{"compound": "Si adatom on Rh-terminated Pnma Rh2Si(100)", "system": "most stable termination, unreconstructed", "method": "PBEsol + transition-state theory with r2SCAN vibrations", "remark": "the same calculation in r2SCAN missed its lab check on pure metals' adatoms", "lg D_defect (D in cm²/s, 300 °C, along [010])": -11.7, "log₁₀ δD (surface mass transport, cm³/s, 100 °C, along [010], stoichiometric)": -42.1, "log₁₀ δD (surface mass transport, cm³/s, 300 °C, along [010], stoichiometric)": -30.5, "log₁₀ δD (surface mass transport, cm³/s, 400 °C, along [010], stoichiometric)": -27.2}
{"compound": "amorphous HfO2 with 6.7 OH per nm²", "system": "reaction HfCl4 → HfCl3* + Cl* at a full inhibitor layer of trimethoxy(propyl)silane (bound by Si(nPr)(OMe)3 + H* → SiC5H13O2* + CH4O; 2.5 per nm²), 1.19 nm² cell", "method": "rev-vdW-DF2//r2SCAN+rVV10", "remark": "not checked against measurements; in the adsorbed product the ligand only bridges to the surface; one patch of a glass that a learned potential made", "final-state energy with products adsorbed, relative to reactants at infinite separation [eV]": -1.01}
{"compound": "(CH3)2NNH2* → CH3N(CH2)NH2* + H* on EtCp-precovered Ru(0001) (1.9 EtCp/nm²)", "system": "surface cell area 1.59 nm²", "method": "rev-vdW-DF2", "remark": "this method missed its lab check on clean surfaces' barriers", "activation barrier relative to the adsorbed reactant [eV]": 0.72}
{"compound": "V_O in amorphous In-Ga-Zn-O (In:Ga:Zn = 1:1:2 at. ratio)", "system": "averaged over O sites with 2 Ga + 1 Zn neighbours", "method": "DFT (r2SCAN)", "remark": "a learned potential made the glass; not checked against measurements", "relative site energy versus the average O site (q = +2) [eV]": 0.18}